DFT results

Task: estimate the r²SCAN result for Mo2NiPt (space group P2/m) (2 + 2 superlattice).
Answer: density of states N(E) averaged over approximately E_F ± 0.4 eV 0.724 states/eV per atom

Q: What does r²SCAN give for MAX-phase V2GaC?
A: The density of states N(E) averaged over approximately E_F ± 0.4 eV is 0.566 states/eV per atom.